{"formula": "copper", "sg": "Fm3̄m", "case": "H atom adsorption on the (100) surface, unreconstructed vicinal (9 1̄ 1) face with terraces 11.4 Å across, ledges along [011] decorated with one H per 7.6 Å, each binding to 2 Cu in the edge row and 1 Cu at the foot of the ledge", "xc": "DFT (PBEsol)", "remark": "converged only to about 0.04 eV", "work-function shift Δφ with respect to the clean surface [eV]": 0.02}
{"formula": "elemental ruthenium", "sg": "P6₃/mmc", "case": "aluminum as a solute on the (0001) face, unreconstructed vicinal (011̄9) surface with alternating A and B steps, mean terrace width 10.5 Å, Al substituting for an edge Ru atom of the close-packed B step (triangular microfacet), one Al per 8.1 Å of step length", "xc": "DFT (PBEsol)", "remark": "converged only to about 0.04 eV", "work-function shift Δφ with respect to the clean surface [eV]": -0.06}